DFT results

Be-substituted rocksalt CaO (1 Be_Ca per 16-f.u. cell), R3m phase, no external stress, a ≤ b ≤ c in pseudocubic notation by DFT (PBEsol) (remark: not checked against measurements; includes local shifts around the defects) => mean polar displacement of Ca along a 0.031 Å, mean polar displacement of Ca along b 0.031 Å, mean polar displacement of Ca along c 0.031 Å, ionic polarization from formal charges 13.8 μC/cm²